Computed values

With PET-OMat-S (machine-learned potential), we obtain for Pu2Pd2In (space group P4/mbm) (remark: not the ground state) a bulk modulus of 77 GPa.
Calculations on GeSnTe2 (space group P4/mmm) with r2SCAN meta-GGA yield a bulk modulus of 48 GPa.